Computed values

InGaZnO<sub>4</sub> in the amorphous phase, O vacancy (charge +1; the missing O was bonded to 2 In and 2 Zn; nearest metals Zn at 1.9 Å, In at 2.1 Å, In at 2.4 Å, Ga at 3.0 Å and Zn at 3.4 Å)
functional: r2SCAN
remark: not checked against measurements; a learned potential made the glass; it may ionize in a larger cell; this form is never the stable one in HSE06
standard deviation of the whole ESR pattern from In, Ga and H hyperfine splittings: 185.5 mT
standard deviation of the whole ESR pattern from In, Ga and H hyperfine splittings (without the nucleus that adds most): 24.2 mT
participation ratio of the spin (as a share of a cell of about 170 atoms): 0.067